Crystal & Method & Valence band step from CdP₂ to ZnGeP₂ [eV] & Conduction band step from CdP₂ to ZnGeP₂ [eV] \\
\hline
tetragonal ZnGeP₂(110)/α-CdP₂(110) heterointerface, lattice match 3 & r2SCAN+rVV10 with HSE06 band edges & 0.569 & 0.319 \\